Calculated properties

Calculations on Eu2BiSb2 (space group Immm) with MACE-MPA-0 (machine-learned potential) yield a B0 of 44 GPa.

With DFT (PBEsol), we obtain for ordered InP0.5Sb0.5 (space group Pmn21) a B0 of 52 GPa.

With PET-OMAD-S (machine-learned potential), we obtain for Al3PAs2 (space group P3m1) a B0 of 72 GPa.

Calculations on Zr3VRu4 (space group Im-3m) with HISS yield a B0 of 225 GPa.

With DFT (PBEsol), we obtain for MgSc2SnO6 (space group R3) a B0 of 166 GPa.

With DFT (r2SCAN), we obtain for MgVRh2 (space group P4/mmm) a B0 of 149 GPa.

With DFT (PBEsol), we obtain for FrCdI3 (space group Pm-3m) a B0 of 23 GPa.

With DFT (PBEsol), we obtain for Li2GeS3 (space group Cc) a B0 of 36 GPa.

With rVV10, we obtain for HfSn3SSe7 (space group P3m1) a B0 of 35 GPa.

With MACE-MPA-0 (machine-learned potential), we obtain for NaMgIrH6 (space group F-43m) a B0 of 62 GPa.

With SevenNet-l3i5 (machine-learned potential), we obtain for Lu2ScS4 (space group Cm) a B0 of 60 GPa.

With DFT (LDA), we obtain for ZrCu2Zn (space group Fm-3m) a B0 of 154 GPa.